trigonal Li-Mg compound Li7Mg2 (space group P-3m1), spin-orbit: if heavy by r2SCAN → phonon-limited resistivity at 300 K along the best direction in r2SCAN, with any correction for spin-orbit coupling 13.10 μΩ cm, ratio of the highest to the lowest resistivity by direction in r2SCAN, with any correction for spin-orbit coupling 1.09, phonon-limited resistivity at 77 K by Ziman's formula in r2SCAN, with any correction for spin-orbit coupling 2.06 μΩ cm, rise of the phonon-limited resistivity with temperature at 300 K in r2SCAN, with any correction for spin-orbit coupling 0.370 % per K, Drude lifetime of the electrons at 300 K in r2SCAN, with any correction for spin-orbit coupling 9.2 fs, plasma energy in r2SCAN, with any correction for spin-orbit coupling 6.29 eV
Dy4P3 (space group R-3m) by r2SCAN → phonon-limited resistivity at 300 K along the best direction in r2SCAN, with any correction for spin-orbit coupling 20.42 μΩ cm